According to DFT (r2SCAN), substitutional Cu on the Au site (Cu$_\text{Au}$) in CrPd$_{2}$Au (space group P4/mmm) (1 in 8) has a lattice parameter a of 3.995 Å, a unit-cell parameter c of 3.825 Å, an average of the 12 shortest interatomic distances from the doping site of 2.734 Å and a change in cell volume per atom of -1.140 %.
According to DFT (r2SCAN), substitutional Na on the Y site (Na$_\text{Y}$) in M'-type yttrium orthotantalate (1 in 4) has a lattice parameter a of 5.106 Å, a b lattice parameter of 5.494 Å, a unit-cell parameter c of 5.370 Å, an average of the 8 shortest interatomic distances from the doping site of 2.506 Å and a change in cell volume per atom of 1.617 %.
According to DFT (r2SCAN), substitutional Mg on the Ge site (Mg$_\text{Ge}$) in pyrite-type GeN$_{2}$ (25% Mg) has a lattice parameter a of 4.754 Å, an average of the 6 shortest interatomic distances from the doping site of 2.116 Å and a change in cell volume per atom of 4.615 %.
According to r2SCAN+rVV10, substitutional As on the Se site (As$_\text{Se}$) (site 4 of 4) in SnSb$_{4}$Se$_{7}$ (space group P-3m1) (1 in 28) has a lattice parameter a of 4.053 Å, a unit-cell parameter c of 22.60 Å, an average of the 6 shortest interatomic distances from the doping site of 2.899 Å and a change in cell volume per atom of -0.819 %.